Compound	Symmetry	Case	Functional	Result
Li₃AgRe₄O₈F₁₆	Pmm2	-	r²SCAN+rVV10	density 5.23 g/cc; energy above the convex hull of competing phases 24 meV per atom; cohesive energy per atom 4.66 eV per atom
Ba₂H₃Br	P-3m1	-	DFT-HSE06	theoretical band gap 3.09 eV
KY2Ga6	P6/mmm	-	DFT-PBE	formation energy per atom -0.46 eV per atom
Zn₂GeSe₄	I-4	-	r²SCAN+rVV10	magnetic moment 0.00 Bohr magnetons per atom
Cl|Ge1Si1|Cl at −3% strain with 3.3×10¹² electrons per cm²	-	-	VASP (PBE, rigid bands)	Stark shift of the band gap 48 meV; gate bias (V_G) -0.0599 V; capacitance-equivalent thickness (CET) 1.67 nm
KCaAl₆Si₂	P4/mmm	-	DFT-PBE	magnetic moment 0.00 Bohr magnetons per atom
LiBiO3	R3c	-	DFT-r2SCAN	cell volume per atom 11.6 Å³ per atom
(111)-oriented rocksalt ZrO surface	-	another cut	DFT-PBE	surface energy per unit area 0.75 J m⁻²
cubic TiC	-	-	DFT-PBE	magnetic moment 0.00 Bohr magnetons per atom
(11-20)-oriented ThGa₂ surface	P6/mmm	-	DFT-PBE	surface energy per unit area 1.27 J m⁻²
LaTi3SnSb3	Fmmm	-	DFT-r2SCAN	magnetic moment 0.00 Bohr magnetons per atom
Ge-doped GaAs (2.3×10¹³ cm⁻³) under +0.6% strain	-	-	effective-mass theory with HSE06 parameters and dopant level, in ionisation statistics	freezeout temperature 36.8 K
BaCuBi	P6₃/mmc	-	r²SCAN+rVV10	formation energy per atom -0.68 eV per atom
(10-1)-oriented ordered PdGa₀.₅Al₀.₅ surface	P2₁	-	RPBE	DFT (RPBE) adsorption energy for H* -0.06 eV; E_ads of CO (RPBE) -0.70 eV; RPBE-calculated ΔE_ads(H) − ΔE_ads(CO) 0.63 eV
V₄CuGe₂As	I4/mcm	-	DFT-r2SCAN	highest magnetic moment on any atom 1.48 Bohr magnetons; magnetic polarization J 0.00 T; magnitude of the spin polarisation P at the Fermi energy 0.0 %; ferromagnetic stabilization energy relative to the lowest competing magnetic order -76.1 meV per magnetic atom
Sr₂CuFeO₅	Pmmm	neutral missing oxygen atom	r²SCAN+U	change in total cell magnetization due to one vacancy 0.95 Bohr magnetons
BaAcAg2	P21/m	-	DFT-r2SCAN	formation energy per atom -0.25 eV per atom
Sr3CrN4	Pbca	-	DFT-r2SCAN	theoretical band gap 1.85 eV
ErNi₂Sn₂	P2₁/m	-	DFT-r2SCAN	cell volume per atom 18.8 Å³ per atom
Nb2MoO6(SeO3)2	C2	(001) surface	r²SCAN+rVV10	depth of the valence band maximum below the vacuum level in semilocal DFT 8.64 eV; χ (semilocal DFT) 6.15 eV
GaInP2 on Ge at +1% strain, cation first, with Ga–Sn pairs	-	-	DFT-PBEsol	magnitude of the barrier-layer strain ε_b 1.30 %
BeNH	P4/nmm	-	r²SCAN+rVV10	magnetic moment 0.00 Bohr magnetons per atom
Pt5SbP	P4/mmm	-	DFT-r2SCAN	density 16.55 g/cc; energy above the convex hull of competing phases 106 meV per atom; cohesive energy per atom 5.17 eV per atom; density of states at the Fermi level 0.62 per eV per atom
Heusler Co₂MnSi	Fm-3m	-	DFT-r2SCAN	density 7.66 g/cc; energy above the convex hull of competing phases -122 meV per atom; cohesive energy per atom 4.83 eV per atom; density of states at the Fermi level 0.28 per eV per atom